First-principles data

We ran HSE06+D3 on an ultrathin sheet of monoclinic ordered MoSe1.5Te0.5 (space group P2/m) (3 ML) (remark: doubtful) and found that its E_vac − E_VBM is 5.51 eV.